Q: What does transition-state theory on HSE06-D3(BJ)//r2SCAN+rVV10 give for the reaction [C4H7O2]* + HfCl4 → Cl* + [C4H7O2]HfCl3* at a full inhibitor layer of butanoic acid (bound by nPrCOOH + OH* → C4H7O2* + H2O; 5.0 per nm²) on amorphous HfO2 surface bearing 6.7 OH groups per nm² (surface cell area 1.19 nm², p = 10 Pa) (remark: not checked against measurements; a higher saddle may lie on the way; an unconfirmed saddle; one patch of a glass that a learned potential made; with estimated vibrations)?
A: The log10 of the first-order rate constant for reaction of the adsorbed species, in s⁻¹, at 250 °C is 4.6.

Task: estimate the transition-state theory on optB88-vdW//r2SCAN+rVV10 result for the reaction O-[C3H9Si]* + Si(OH)(OtBu)3 → O-Si(OtBu)3* + [C3H9Si]OH (Si(OH)(OtBu)3 = tris(tert-butoxy)(hydroxy)silane) at a full inhibitor layer of (dimethylamino)trimethylsilane (bound by SiMe3(NMe2) + H* → SiC3H9* + C2H7N; 2.8 per nm²), less one molecule per cell, on amorphous SiO2 surface bearing 4.1 OH groups per nm² (surface cell area 1.45 nm², p = 10 Pa) (remark: not checked against measurements; a higher saddle may lie on the way; one patch of a glass that a learned potential made; the slab has a lower form; with estimated vibrations).
Answer: log10 of the first-order rate constant for reaction of the adsorbed species, in s⁻¹, at 250 °C -20.5

Task: estimate the transition-state theory on rev-vdW-DF2//r2SCAN+rVV10 result for the reaction [C4H7O2]* + Ru(EtCp)2 → EtCp* + [C4H7O2]Ru(EtCp)* (Ru(EtCp)2 = bis(ethylcyclopentadienyl)ruthenium) at a full inhibitor layer of butanoic acid (bound by nPrCOOH → C4H7O2* + ½ H2; 6.1 per nm²) on clean copper (111) surface (surface cell area 1.48 nm², p = 10 Pa) (remark: not checked against measurements; a surface atom is drawn up, over an unknown barrier; from a constrained structure, not a true saddle; with estimated vibrations).
Answer: log10 of the first-order rate constant for reaction of the adsorbed species, in s⁻¹, at 250 °C -56.1

Q: What does transition-state theory on optB88-vdW//r2SCAN+rVV10 give for the reaction Hf(MeCp)2Me2 → Hf(MeCp)Me2* + MeCp* (Hf(MeCp)2Me2 = dimethylbis(methylcyclopentadienyl)hafnium) at a full inhibitor layer of butanethiol (bound by BuSH → C4H9S* + ½ H2; 6.1 per nm²), less one molecule per cell, on clean tungsten (110) surface (surface cell area 1.48 nm², p = 10 Pa) (remark: not checked against measurements; from a constrained structure, not a true saddle; the inhibitors move aside, over an unknown barrier; the reference layer relaxed to a lower form; with estimated vibrations)?
A: The log10 of the first-order rate constant for reaction of the adsorbed species, in s⁻¹, at 250 °C is -51.7.

Task: estimate the transition-state theory on rev-vdW-DF2//r2SCAN+rVV10 result for the reaction [C4H9S]* + TiCl4 → Cl* + [C4H9S]TiCl3* at a full inhibitor layer of butanethiol (bound by BuSH → C4H9S* + ½ H2; 5.6 per nm²) on clean TiN(100) (surface cell area 1.78 nm², p = 10 Pa) (remark: not checked against measurements; a higher saddle may lie on the way; from a constrained structure, not a true saddle; the reference layer relaxed to a lower form; the top may be a constrained point on the way into the layer; the top of the way in, as none of the reaction's own was located; with estimated vibrations).
Answer: log10 of the first-order rate constant for reaction of the adsorbed species, in s⁻¹, at 250 °C -17.2